When cubic aluminium antimonide [#216] (under uniaxial tension along [111], all other stress components relaxed) is calculated with DFT-PBEsol (remark: not checked against measurements), the engineering tensile strain at peak stress is 17.5 %.